| crystal | space group | functional | max. k_t² [%] | maximum longitudinal piezoelectric strain coefficient [pC/N] | e<sub>33</sub>,max [C m⁻²] | largest thin-film transverse piezoelectric coefficient e31,f [C m⁻²] | g<sub>33</sub>,max [mV m/N] | maximum piezoelectric energy-harvesting FOM (e<sub>31</sub>,f)²/(ε_0ε_r) [GPa] |
|---|---|---|---|---|---|---|---|---|
| rhombohedral BST 50/50 | #160 | DFT-r2SCAN | 44.5 | 168.1 | 9.00 | 14.24 | 75.6 | 93.0 |